First-principles data

According to rev-vdW-DF2, *HN(CH3)2 → *N(CH3)2 + *H on Mo3Si(110) (Si-terminated) (remark: not checked against measurements) has a ΔrE for separately adsorbed species of 0.22 eV. At the rev-vdW-DF2 level, the reaction Ru(tmm)(CO)3* + O* → Ru(CH2C(CH)CH2)(CO)3* + OH* on Ru(10-11) (tmm: trimethylenemethane) (remark: this method puts whole depositions too far uphill) shows a ΔrE for separately adsorbed species of -0.15 eV. At the rev-vdW-DF2 level, the reaction HCl* + O* → OH* + Cl* on Ni-terminated δ-Ni2Si(100) (axes b < a < c) (remark: not checked against measurements) shows a ΔrE for separately adsorbed species of -1.19 eV. At the r2SCAN+rVV10//rev-vdW-DF2 level, Al(CH3CH(CH2)CH3)(Me-amd)* → Al(CH3CH(CH2)CH3)* + Me-amd* on the Al/Rh-terminated RhAl(110) surface (Me-amd: N,N'-dimethylacetamidinate) (remark: this method puts whole depositions too far uphill) shows a ΔrE for separately adsorbed species of 0.23 eV. According to r2SCAN+rVV10//rev-vdW-DF2, CH2NH* dissociation to CH2N* + H* on the Al3Sc(111) surface exposing both Al and Sc (remark: not checked against measurements) has a ΔrE for separately adsorbed species of 0.15 eV. According to HSE06-D3(BJ)//r2SCAN+rVV10, the reaction H* + H* → H2(g) (recombinative desorption) at the two atoms of one dimer (Si-H and Ge-H) on H-terminated Si0.75Ge0.25(001)-(2×1), pseudomorphically strained to Si (−1.0%) (periodic surface cell, 2.36 nm²) (remark: not checked against measurements; one random arrangement of the alloy; other bonds change too; the surface rearranged as it relaxed) has a ΔE_rxn (separated products) of 1.79 eV, an E_rxn, adsorbed final state, no desorption of 1.70 eV and a desorption energy of the gaseous product of 0.09 eV. According to RPBE//r2SCAN+rVV10, the etch step *WO2Cl + *Cl → WO2Cl2(g) (the W is an adatom, and takes Cl from the terrace) on (110) surface of tungsten carrying 3.5 Cl per nm² on the terrace (1.13 nm^2 surface supercell) (remark: not checked against measurements) has a reaction energy including product desorption of 3.04 eV, an energy of reaction to the adsorbed products, desorption energy not included of 0.34 eV and a product desorption energy of 2.71 eV. According to r2SCAN+rVV10, the reaction SiH2* → SiH* + H* (decomposition of an adsorbed fragment; the group's H moves to a surface Si atom that is bonded to its site) bridging neighbouring atoms of two dimers in one row (Si and Si) on otherwise clean Si(001)-2×1, with one Ge atom in the nearest like top site that isn't bonded to the site (2.36 nm² cell) (remark: not checked against measurements; the reference surface relaxed to a lower form) has an energy of reaction of 0.13 eV and a reaction energy to the product at the most stable site found of -0.39 eV. At the r2SCAN+rVV10//rev-vdW-DF2 level, the step from cyclo[CH(O)CHCHCHCH]* and O* (initial state) to cyclo[CCHCH(O)CHCH]* and OH* (final state) on the Ir(211) facet (remark: not checked against measurements) shows a ΔrE for separately adsorbed species of 0.70 eV. According to RPBE//rev-vdW-DF2, the reaction SiN(CH3)2* + H* → HN(CH3)2* + Si* on Si-terminated MnP-type RhSi(011) (axes b < a < c) (remark: not checked against measurements) has a ΔrE for separately adsorbed species of -0.52 eV. According to RPBE//rev-vdW-DF2, CHCHC* dissociation to CHC* + CH* on Si-terminated WSi2(112) (tetragonal phase) (remark: not checked against measurements; the surface itself rearranges) has a ΔrE for separately adsorbed species of 0.29 eV. According to rev-vdW-DF2, the reaction Ti(N(CH3)2)2Cl2* + Si* → Ti(N(CH3)2)2Cl* + SiCl* on Si-terminated C54-TiSi2(111) (remark: this method puts whole depositions too far uphill; the surface itself rearranges) has a ΔrE for separately adsorbed species of 0.43 eV. At the r2SCAN+rVV10//rev-vdW-DF2 level, the dissociation of adsorbed cyclo[C(CH2CH3)(SiI3)CHCHCHCH] into adsorbed EtCp and SiI3 on the Si-terminated (111) surface of CoSi2 (remark: not checked against measurements) shows a ΔrE for separately adsorbed species of -1.79 eV. At the optB88-vdW//r2SCAN+rVV10 level, the reaction Cu(hfac)2 → Cu(hfac)* + hfac* (Cu(hfac)2 = bis(hexafluoroacetylacetonato)copper) on bare copper(111) (simulation cell cross-section 1.48 nm²) (remark: not checked against measurements) shows a ΔEr for forming the adsorbed products from the non-interacting reactants, with the surface annealed of -2.03 eV. At the r2SCAN+rVV10//rev-vdW-DF2 level, *CH3NH2 → *CH3NH + *H on Al3Ta(110) (Al-terminated) (remark: not checked against measurements) shows a ΔrE for separately adsorbed species of -0.15 eV. According to r2SCAN+rVV10//rev-vdW-DF2, the reaction SiIN(CH3)2* → SiN(CH3)2* + I* on Si-terminated ZrSi2(021) (axes c < a < b) (remark: not checked against measurements) has a ΔrE for separately adsorbed species of -0.98 eV. At the RPBE//rev-vdW-DF2 level, Ni(NO)* dissociation to Ni* + NO* over Si-terminated NiSi2(111) (remark: this method puts whole depositions too far uphill; the surface itself rearranges) shows a ΔrE for separately adsorbed species of 0.15 eV. At the r2SCAN+rVV10 level, the reaction BH3(g) → BH2* + H* (dissociative adsorption) at two neighbouring top atoms (bare Si and bare Si) on otherwise H-covered 4H-SiC(0001) (0.98 nm² cell) (remark: not checked against measurements; its electronic state is in doubt) shows an energy of the product relative to the separated reactants of -2.87 eV. At the r2SCAN on r2SCAN+rVV10 geometries level, the reaction Si-CH3 + HF → Si-F + CH4 of one molecule with one Si-CH3 bond in porous organosilicate glass (SiCOH) with two methyl groups to three Si (modelled as Si27C18O45H54) (at one 1.84 Å bond picked for a low transition state, with the attacked Si bonded to O at 1.62, O at 1.62, O at 1.63 and C at 1.84 Å, and the leaving C to H at 1.09, H at 1.09, H at 1.10 and Si at 1.84 Å at angles of 110°, 111° and 111° to the bond) (remark: the same calculation in r2SCAN+rVV10 missed its lab check on reaction energies; the glass is a bond-switching model) shows a net reaction energy (zero at infinitely separated molecule and glass, byproduct evolved as free gas, exothermic negative) of -1.71 eV. At the optB88-vdW//rev-vdW-DF2 level, the surface step N2H4* + Br* → NH2NH* + HBr* on the (111) face of molybdenum (remark: not checked against measurements) shows a ΔrE for separately adsorbed species of 1.34 eV. According to r2SCAN+rVV10, the reaction [C4H12NSi]* + Mo(cht)(CO)3 → [C4H12NSi]Mo(cht)(CO)2* + CO (Mo(cht)(CO)3 = tricarbonyl(cycloheptatriene)molybdenum) at a full inhibitor layer of bis(dimethylamino)dimethylsilane (bound by SiMe2(NMe2)2 + H* → SiC4H12N* + C2H7N; 1.8 per nm²) on amorphous Al2O3 with 7.2 OH per nm² (1.11 nm² cell) (remark: not checked against measurements; one patch of a glass that a learned potential made; the slab has a lower form) has an energy change of reaction from isolated reactants to adsorbed products of 0.89 eV and an overall reaction energy, separated reactants to separated products of 1.09 eV. At the rev-vdW-DF2//r2SCAN+rVV10 level, the reaction O-H* + Si2H6 → O-SiH2(SiH3)* + H2 on a-Si2N2O surface with 1.7 NH2 nm⁻², 3.4 OH nm⁻² and 3.4 NH nm⁻² (simulation cell cross-section 1.18 nm²) (remark: not checked against measurements; its edge-sharing tetrahedra may be unusually reactive; one patch of a glass that a learned potential made; the slab has a lower form) shows an energy change of reaction from isolated reactants to adsorbed products of -0.90 eV and an overall reaction energy, separated reactants to separated products of -0.97 eV. At the RPBE//r2SCAN+rVV10 level, the reaction H* + H* → H2(g) (recombinative desorption) at the two atoms of one dimer (Si-H and Si-H) on otherwise clean Si0.25Ge0.75(001)-2×1 (2.51 nm² cell) (remark: not checked against measurements; one random arrangement of the alloy) shows a ΔE_rxn (separated products) of 1.56 eV, an E_rxn, adsorbed final state, no desorption of 1.57 eV and a desorption energy of the gaseous product of -0.01 eV. At the r2SCAN+rVV10//rev-vdW-DF2 level, *SiCl2CH3 → *SiClCH3 + *Cl on NbSi2(10-12) (Si-terminated) (remark: not checked against measurements) shows a ΔrE for separately adsorbed species of -0.46 eV.